Computed values

| formula | space group | case | theory | remark | result | measured |
|---|---|---|---|---|---|---|
| CsNb5O13 | P21/m | - | r²SCAN | - | volume per atom 16 Å³ per atom | - |
| Gd₈MnTa₇O₃₂ (gadolinium manganese tantalum oxide) | C2, #5 | - | r²SCAN | the magnetic order is undecided | maximum local moment m_max 6.88 Bohr magnetons; magnetic polarization J 0.04 T; ferromagnetic stabilization energy relative to the lowest competing magnetic order -1 meV per magnetic atom | - |
| Ba₃Sr(O₂)₄ | P2/c, #13 | - | HSE | - | calculated minimum vertical gap between the valence and conduction bands 4.08 eV | - |
| BaSiP₂ | C2/c, #15 | - | r2SCANh | - | calculated minimum vertical gap between the valence and conduction bands 2.08 eV; calculated electronic band gap E_g with SOC included 1.63 eV; ρ_calc 3.71 g/cc; decomposition energy (negative if stable) 53 meV per atom | - |
| Ti₃W₇N₁₂ (titanium tungsten nitride) | P-31m, #162 | - | r²SCAN | - | formation energy from the elements -0.8 eV per atom | - |
| Cs2FeO4 | Pnma | element: O | r2SCAN+U | - | surface V_O formation energy 1.07 eV | - |
| LaPt2Au3 | Imm2 | - | LDA | - | shear modulus 59 GPa; elastic modulus 158 GPa | - |
| MgSeO3 | C2/c | - | r²SCAN | - | formation energy from the elements -1.8 eV per atom | MgSeO3 (amorphous): formation enthalpy = -892.22 kJ/mol (298 K) |
| W3Ge | I4/mmm | - | r2SCAN+rVV10 | - | shear modulus 123 GPa; elastic modulus 315 GPa | - |
| CoNiGe₂ (cobalt nickel germanide) | Pmn2₁, #31 | - | r²SCAN | - | volume per atom 13 Å³ per atom | - |
| V₃B₄ (vanadium boride) | Immm, #71 | - | r²SCAN | - | formation energy from the elements -0.9 eV per atom | formation enthalpy = -486.6 kJ/mol (298 K) |
| Ta2SiC3 | R3m | dilute Cu solute | r²SCAN | - | ΔH_sol(Cu) 0.28 eV; enthalpy of solution of Cu at saturation 0.28 eV; Cu impurity relaxation volume Ω_rel -0.2 Å3; heat of solution at saturation minus that from the element 0.00 eV | - |